DFT results

Formula, Symmetry, System, Functional, Remark, Result
the reaction 3/2 Mo2N(s) + MoOCl4(g) → 2 MoCl2(s) + 1/2 MoO2(s) + 3/2 MoN(s), -, -, rev-vdW-DF2, "this method missed its lab check, putting depositions too far uphill", electronic reaction energy -2.95 eV; reaction free energy with each gas at 1 bar (200 °C) -1.67 eV; reaction free energy with each gas at 1 bar (300 °C) -1.42 eV; reaction free energy with each gas at 1 bar (400 °C) -1.17 eV
wurtzite GaN, P63mc, "Ir on Ga's site, charge 0, spin 1, about Cs symmetry, nucleus: N with 3 Ga at 1.92 to 1.93 Å and 1 Ir at 2.13 Å, 2.13 Å from the atom with the most spin", HSE, -, principal ¹⁴N hyperfine value (smallest in size) 12.2 MHz; principal ¹⁴N hyperfine value (middle in size) 15.2 MHz; principal ¹⁴N hyperfine value (largest in size) 23.6 MHz; core-polarization part of the isotropic ¹⁴N hyperfine coupling -4.37 MHz
the reaction Pt(CH3)3(Cp)* → Pt(CH2)(CH3)2(Cp)* + H* on Si-terminated PtSi(011) (axes b < a < c) precovered with 17.7 Pt per nm², -, 1.58 nm² cell, optB88-vdW//rev-vdW-DF2, "the same calculation in rev-vdW-DF2 missed its lab check on clean surfaces' barriers; an adsorbed state may be short-lived; the barrier may be far too high, as the path may not begin at the reactant's lowest pose", activation barrier from the adsorbed reactant 0.79 eV
Al3Pd2, P-3m1, rearranged defect that replaces one Al with C, PBEsol + defect scattering theory, "not checked against measurements; less reliable, as a host atom has left its site", residual resistivity in the dilute limit (averaged over directions) 38.8 μΩ cm per at.%